DFT results

rhombohedral Sc<sub>8</sub>As<sub>3</sub>Te<sub>3</sub>Se [R-3m], neutral point defect H<sub>i</sub>, 30-atom cell, from the pure elements by r2SCAN+D3(BJ)+SOC (remark: doubtful: it includes the strain energy of another functional's geometry) => formation energy -0.68 eV